Within HSE06+D3, Sn2PtS3Se3 (P3m1) (+0.8% biaxial strain in the (0001) plane) is found to have a lattice parameter a of 3.716 Å, a c-axis length of 17.58 Å, a density of 6.047 g/cm^3, an average nearest-neighbor distance ⟨dNN⟩ of 2.556 Å, a minimum first-shell distance around Se of 2.486 Å and a maximum first-shell Se–neighbour separation r_max of 2.671 Å.
CaHfPb2O6 (F-43m) was studied in r2SCAN+rVV10, where its atomic volume equals 14.2 A^3/atom.
GeGa2S4 (I-4m2) was studied in optB88-vdW, where its electronic DOS in a window of about ±0.2 eV centered on the Fermi energy equals 0.222 states/eV per atom.
Within B3LYP, Ge4RuP4 (P1) (-0.75% uniaxial strain along [100]) is found to have a calculated electronic band gap of 2.43 eV.
Within LDA, MoCo4Pt (F-43m) (+2% biaxial strain in the (001) plane) is found to have a net magnetic moment μ of 0.40 μB per atom.
C2H6Br5SeTa (Cmc21) (on the lattice of C2H6Cl5SeTa) was studied in HSE06+D3(BJ), where its calculated electronic band gap equals 2.80 eV.
Within PBEsol+SOC, rock-salt YSe (Fm-3m) (+0.8% uniaxial strain along [001]) is found to have an electronic DOS in a window of about ±0.2 eV centered on the Fermi energy of 0.520 states/eV per atom and an avg. Fermi velocity vF of 8.060 10⁵ m/s.
Within LDA, CdInSbTe (R3m) is found to have an atomic volume of 33.0 A^3/atom.